Calculated properties

Compound & Symmetry & Method & Volume [Å³ per atom] \\
\hline
Y2RuGa2 & C2/m & r2SCAN meta-GGA & 21.1 \\